Computed values

BEEF-vdW predicts that neutral Li in an interstitial position in Ga3AsSb2 (space group Pmm2, No. 25) (relative to the pure elements, supercell of 24 atoms) (remark: doubtful: it includes the strain energy of another functional's geometry) has a formation energy of 0.0 eV.

optPBE-vdW gives a neutral Al-on-Y antisite (next to 16 Al) in Y2CuAl7 (space group P4mm) (30-atom cell, from the pure elements) (remark: doubtful: it includes the strain energy of another functional's geometry) a formation energy of 2.7 eV.

r2SCAN gives a substitutional Sb impurity at the Sn site (4-fold site) in Ru3Sn7 (space group Im-3m, No. 229) (substitution level 1/28) a calculated HOMO-LUMO gap of 0.000 eV.

vdW-DF-C09 gives A15 Ti3Ir (space group Pm-3n, No. 223) a density of states within about 0.4 eV of the Fermi energy of 1.336 states/eV per atom.